compound, case, theory, remark, segregation energy vs. lowest-energy bulk site in Ru (E_seg < 0: bound) [eV]
C atom in an interstitial site of the asymmetric 64° (8 -9 1 12)/(3 2 -5 -18) GB in hcp Ru, "site ranked 1 of 106 from the most stable by a learned potential, 0.8 solute atoms per nm²", DFT (r2SCAN), not checked against measurements, -1.63